1. Nb2 Os3 Sn2 [#160]: r2SCAN meta-GGA min. optical phonon freq. at Γ (imag. as negative) 101.8 1/cm